formula & symmetry & case & functional & result \\
\hline
CaIn2TiO6 & R3 & thallium on the indium site (Tl(In)) (site 2 of 2), 1 of 14 replaced & DFT-HSE06 & calculated widest gap near the Fermi level 3.853 eV; calculated gap between filled and empty levels 3.853 eV \\
Ca2BiF & P21/c & (001) face, thickness t = 6.9 Å & DFT-PBEsol & electron affinity 2.5 eV \\